{"compound": "B5P2As2Sb", "space_group": "R3m", "system": "neutral As vacancy (site 1 of 2), 30-atom cell", "method": "WC", "remark": "doubtful: the moment doesn't fit the electron count, so bands are partly filled on this k-mesh", "theoretical electronic gap between occupied and empty levels [eV]": 0.000}
{"compound": "H4Mn2P2SO9", "space_group": "P1, triclinic", "system": "far pair", "method": "r2SCANh", "remark": "not the ground state", "theoretical electronic gap between occupied and empty levels [eV]": 1.536, "net spin magnetic moment per cell [μ_B]": 16, "maximum site-projected spin moment [μ_B]": 3.852}
{"compound": "InPO4", "space_group": "I41/amd, tetragonal", "system": "Ge dopant on an In site (Ge_In), 1 in 6", "method": "DD-RSH-CAM", "theoretical electronic gap between occupied and empty levels [eV]": 2.797, "net spin magnetic moment per cell [μ_B]": 1, "maximum site-projected spin moment [μ_B]": 0.295}
{"compound": "In3Ga5P2As6", "space_group": "Cm, monoclinic", "method": "BEEF-vdW", "theoretical electronic gap between occupied and empty levels [eV]": 0.000}
{"compound": "In5AlP3As3", "space_group": "P1, triclinic", "system": "Sb dopant on a P site (Sb_P) (site 3 of 3), 1 in 6", "method": "DFT (LDA)", "theoretical electronic gap between occupied and empty levels [eV]": 0.094}
{"compound": "Cd5Zn3Se6Te2", "space_group": "R3m, rhombohedral", "system": "neutral Te self-interstitial (Te_i), 48-atom cell", "method": "rev-vdW-DF2", "theoretical electronic gap between occupied and empty levels [eV]": 0.020}
{"compound": "HfTi5N4O6", "space_group": "Cm", "system": "V substituting for Ti (site 2 of 5), 1 in 15", "method": "GW (G₀W₀@r2SCAN)", "theoretical electronic gap between occupied and empty levels [eV]": 1.366}
{"compound": "SnSi2Ge3", "space_group": "Pmm2, orthorhombic", "system": "Ga dopant on a Sn site (Ga_Sn) (site 2 of 2), 1 in 8", "method": "OFR2", "theoretical electronic gap between occupied and empty levels [eV]": 0.000}
{"compound": "HfZrSnSe6", "system": "free-standing 2D crystal", "method": "DFT-HSE06", "theoretical electronic gap between occupied and empty levels [eV]": 0.832}
{"compound": "In2Ga4P3As3", "space_group": "P1, triclinic", "system": "neutral As vacancy (V_As) (next to 3 Ga and 1 In), 24-atom cell", "method": "DFT-HSE06", "theoretical electronic gap between occupied and empty levels [eV]": 0.000}
{"compound": "SnGeSi10", "space_group": "P3m1, trigonal", "system": "As dopant on a Si site (As_Si) (site 9 of 10), 1 in 40", "method": "DFT-HSE06", "theoretical electronic gap between occupied and empty levels [eV]": 0.000}
{"compound": "In2GaAs3", "space_group": "R3, rhombohedral", "system": "Sn dopant on an In site (Sn_In) (site 2 of 2), 1 in 8", "method": "r2SCAN-L", "theoretical electronic gap between occupied and empty levels [eV]": 0.000}